DFT results

Within r2SCAN+rVV10, (ethylcyclopentadienyl)(pyrrolyl)ruthenium adsorbed on a full inhibitor layer of aniline (bound by aniline → C6H6N* + ½ H2; 1.9 per nm²), less one molecule per cell, on bare Ru(0001) surface (1.57 nm² cell) (remark: not checked against measurements) is found to have a molecular ΔE_ads (negative for binding) of -3.64 eV.

Within r2SCAN+rVV10, trimethylaluminium adsorbed on a full inhibitor layer of acetic acid (bound by AcOH + OH* → C2H3O2* + H2O; 3.4 per nm²) on OH-terminated amorphous SiO2 (4.1 OH nm⁻²) (1.45 nm² cell) (remark: not checked against measurements; one patch of a glass that a learned potential made; the slab has a lower form) is found to have a molecular ΔE_ads (negative for binding) of -1.25 eV.

Tetrakis(dimethylamido)hafnium adsorbed on a full inhibitor layer of methanesulfonic acid (bound by MeSO3H → CH3SO3* + ½ H2; 6.1 per nm²), less one molecule per cell, on bare W(110) surface (1.48 nm² cell) was studied in r2SCAN+rVV10 (remark: not checked against measurements; its electronic state is in doubt), where its molecular ΔE_ads (negative for binding) equals -0.81 eV.

Hexamethyldisilazane adsorbed on bare TiN(100) slab (1.16 nm² cell) was studied in r2SCAN+rVV10 (remark: not checked against measurements), where its molecular ΔE_ads (negative for binding) equals -1.00 eV.

Within optB88-vdW//r2SCAN+rVV10, isopropanol adsorbed on amorphous Si3N4 with 4.3 NH2 and 4.3 NH per nm² (1.16 nm² cell) (remark: not checked against measurements; one patch of a glass that a learned potential made; the slab has a lower form) is found to have a molecular ΔE_ads (negative for binding) of -0.95 eV.

Within optB88-vdW//r2SCAN+rVV10, HfCl4 adsorbed on a full inhibitor layer of acetic acid (bound by AcOH + OH* → C2H3O2* + H2O; 5.7 per nm²) on OH-covered wurtzite CoO(0001) (5.7 bridging OH/nm²) as a model for the native oxide on Co (1.40 nm² cell) (remark: not checked against measurements; includes a rearrangement of the surface; this method nearly closes the oxide's gap) is found to have a molecular ΔE_ads (negative for binding) of -0.52 eV.

Within rev-vdW-DF2//r2SCAN+rVV10, trimethylgallium adsorbed on a full inhibitor layer of (dimethylamino)trimethylsilane (bound by SiMe3(NMe2) + H* → SiC3H9* + C2H7N; 2.7 per nm²) on OH-terminated amorphous Al2O3 (7.2 OH nm⁻²) (1.11 nm² cell) (remark: not checked against measurements; one patch of a glass that a learned potential made; the slab has a lower form) is found to have a molecular ΔE_ads (negative for binding) of -0.54 eV.

Within r2SCAN+rVV10, tricarbonyl(trimethylenemethane)ruthenium adsorbed on OH-terminated amorphous InGaZnO4 (6.9 OH nm⁻²) (1.16 nm² cell) (remark: not checked against measurements; one patch of a glass that a learned potential made; the slab has a lower form) is found to have a molecular ΔE_ads (negative for binding) of -0.82 eV.

Within rev-vdW-DF2//r2SCAN+rVV10, MoCl5 adsorbed on a full inhibitor layer of imidazole (bound by imidazole → C3H3N2* + ½ H2; 5.9 per nm²) on bare Mo(110) (1.54 nm² cell) (remark: not checked against measurements; the adsorbed precursor is ionized, so this holds only at about one per cell) is found to have a molecular ΔE_ads (negative for binding) of -3.24 eV.

B2H6 adsorbed on OH-terminated amorphous HfO2 (6.7 OH nm⁻²) (1.19 nm² cell) was studied in optB88-vdW//r2SCAN+rVV10 (remark: not checked against measurements; one patch of a glass that a learned potential made), where its molecular ΔE_ads (negative for binding) equals -0.62 eV.

H2O adsorbed on a full inhibitor layer of butylphosphonic acid (bound by BuPO3H2 + OH* → PC4H10O3* + H2O; 5.6 per nm²) on Cu2O(100) surface bearing 5.6 bridging OH groups per nm², representing the native oxide of copper (1.43 nm² cell) was studied in optB88-vdW//r2SCAN+rVV10 (remark: r2SCAN+rVV10 missed its lab check on layers' densities and losses), where its molecular ΔE_ads (negative for binding) equals -0.16 eV.

Within r2SCAN+rVV10, HfCl4 adsorbed on a full inhibitor layer of ethanol (bound by EtOH → C2H5O* + H*; 5.1 per nm²) on bare C54-TiSi2(001) slab (1.57 nm² cell) (remark: not checked against measurements; the slab has a lower form) is found to have a molecular ΔE_ads (negative for binding) of -0.35 eV.